DFT results

Q: What does rev-vdW-DF2 give for the reaction H2* → 2 H* on Ru(0001) precovered with 2.9 tmm per nm² (1.02 nm² cell, tmm: trimethylenemethane) (remark: this method missed its lab check on clean surfaces' barriers; an adsorbed state may be short-lived)?
A: The reaction barrier measured from the adsorbed reactant is 0.03 eV.

Task: estimate the r²SCAN+rVV10//rev-vdW-DF2 result for the reaction MoO(acac)* → Mo(acac)* + O* on Mo(110) (acac: acetylacetonate) (remark: the same calculation in rev-vdW-DF2 missed its lab check; the barrier may be far too high, as the path may not begin at the reactant's lowest pose).
Answer: reaction barrier measured from the adsorbed reactant 1.13 eV